First-principles data

We ran HSE06@PBE on monoclinic Ga₃AlN₄ (Cm) (+2.4% uniaxial strain along [001]) and found that its theoretical band gap is 3.57 eV. Measurements on Al0.25Ga0.75N (alloy) find an optical gap of 4.2 eV (film, nanostructure, 10 K, approximate absorption edge, waveguide layer in GaN quantum dot heterostructure, photoluminescence excitation).